Computed values

amorphous InGaZnO$_4$ quenched at 270 K/ps, O atom (neighbours Ga at 1.84 Å (which has 4 O), Ga at 1.92 Å (4 O), In at 2.24 Å (5 O), In at 2.46 Å (6 O); 3.13 Å from the defect) at an O vacancy (charge +2; the missing O was bonded to 1 In, 1 Ga and 1 Zn; nearest metals Zn at 1.7 Å, In at 2.1 Å, Ga at 2.9 Å, Zn at 3.2 Å and Zn at 3.5 Å) / HSE06 ΔSCF on r2SCAN geometries (remark: not checked against measurements; a learned potential made the glass; includes a lasting rearrangement of the glass; without the cell's charged background, about 0.2 eV higher per unit of positive charge) / E$_B$(O 1s) − ⟨E$_B$(O 1s, defect-free film)⟩ 1.08 eV